First-principles data

We ran WC on a nanosheet of Ge2SeTe (remark: doubtful: it includes the strain energy of another functional's geometry) and found that its energy of mixing from GeSe and GeTe as such sheets is 10.23 meV/atom. When a sheet of Ge4TeSe3 is calculated with PBE, the energy of mixing from GeSe and GeTe as such sheets is 8.388 meV/atom.